Calculated properties

Formula & Case & Functional & Remark & Energy change of the surface reaction, each species adsorbed on its own [eV] \\
\hline
surface reaction Ru(C$_2$H$_5$)(ads) + O(ads) → Ru(C$_2$H$_4$)(ads) + OH(ads) on Ru(10$\bar{1}$1) & - & r2SCAN+rVV10//rev-vdW-DF2 & this method puts whole depositions too far uphill & 0.18 \\
decomposition of adsorbed Mo(C6H6)(CO)3 to adsorbed Mo(CO)3 and adsorbed C6H6 on Mo(110) with 11.4 preadsorbed O atoms per nm² & lateral cell area: 1.75 nm² & RPBE//rev-vdW-DF2 & this method puts whole depositions too far uphill; the layer rearranges into a higher form than its reference, and a lower one may exist; the layer has a lower arrangement that the search missed & 0.21 \\